{"compound": "SrPdAlSi2", "space_group": "I-4m2", "method": "r2SCAN", "color coordinate L*": 72, "a*": 0.00, "b*": -6, "metric chroma C*ab": 6}
{"compound": "monoclinic GaBi", "space_group": "C2/m", "method": "r2SCAN+rVV10", "color coordinate L*": 94, "a*": -1, "b*": 4, "metric chroma C*ab": 4}
{"compound": "YPt3Al9", "space_group": "R32", "method": "r2SCAN", "color coordinate L*": 74, "a*": 2, "b*": -2, "metric chroma C*ab": 3}
{"compound": "orthorhombic La3Ni4Si4", "space_group": "Immm", "method": "r2SCAN", "color coordinate L*": 72, "a*": 1, "b*": 2, "metric chroma C*ab": 2}
{"compound": "La4YS5", "space_group": "I4/m", "method": "r2SCAN", "color coordinate L*": 68, "a*": 23, "b*": 20, "metric chroma C*ab": 30}
{"compound": "monoclinic BaRhSb", "space_group": "P21/c", "method": "r2SCAN+rVV10", "color coordinate L*": 72, "a*": -1, "b*": 5, "metric chroma C*ab": 5}
{"compound": "tetragonal Pt5GaBi", "space_group": "P4/mmm", "method": "r2SCAN", "color coordinate L*": 85, "a*": -3, "b*": 3, "metric chroma C*ab": 4}
{"compound": "tetragonal ScPd6Zn", "space_group": "P4/mmm", "method": "r2SCAN", "color coordinate L*": 80, "a*": -2, "b*": -2, "metric chroma C*ab": 3}
{"compound": "tetragonal Y2ZrIr4Ge3", "space_group": "P-4m2", "method": "r2SCAN", "color coordinate L*": 72, "a*": 1, "b*": -6, "metric chroma C*ab": 6}
{"compound": "orthorhombic Hf2MoZn2", "space_group": "Cmmm", "method": "r2SCAN", "color coordinate L*": 71, "a*": 1, "b*": -3, "metric chroma C*ab": 3}
{"compound": "trigonal BaAg3Sb2", "space_group": "P-3m1", "method": "r2SCAN+rVV10", "color coordinate L*": 68, "a*": -3, "b*": -2, "metric chroma C*ab": 4}
{"compound": "monoclinic RhGeTe4", "space_group": "C2/m", "method": "r2SCAN+rVV10", "color coordinate L*": 83, "a*": 0.00, "b*": 1, "metric chroma C*ab": 1}